First-principles data

| Crystal | Symmetry | Theory | Solar absorptance of an opaque sample [%] | VLT (10 nm film) [%] | Hyperbolic spectral bandwidth Δ(ħω) [eV] | Mean imaginary part of the interband dielectric function from 800 to 2500 nm |
|---|---|---|---|---|---|---|
| CaEu2AsCl3 | P4/mmm, no. 123 | r2SCAN+rVV10 | 83 | 75 | 0.00 | 3.1 |
| La4ScSb5 | I4/mmm, no. 139 | r2SCAN+rVV10 | 60 | 36 | 0.00 | 12 |